Computed values

At the PBE+D3(BJ) level, a sheet of Hf2ZrTiS8 (P2/m) (2 layers) shows an ionisation energy of 6.18 eV.
According to LAK, a sheet of InGa2Se3 (remark: doubtful) has an ionisation energy of 6.11 eV.
At the HSE06@PBE level, the (11-20) surface of CuPt-ordered Ga2PAs (R3m) (5.9 Å film) shows an ionisation energy of 5.54 eV.
According to r2SCAN+rVV10, the (010) facet of indium gallium aluminum phosphide InGaAlP₃ (Imm2) (slab thickness = 7.9 Å) has an ionisation energy of 5.63 eV.